Calculated properties

[PBEsol with the coupling to phonons] hexagonal ScNbGaC (P-6m2, No. 187): electronic specific heat coefficient γ = 4.14 mJ/(mol K²)